Calculated properties

Crystal	Symmetry	System	Functional	Calculated band gap [eV]
Ti2Si2S4TeSe3	-	freestanding sheet	DFT-PBEsol	0.00
V3PdCu3Mg	P4mm	+2.4% biaxial strain in the (001) plane, other dimensions held	DFT-PBE	0.00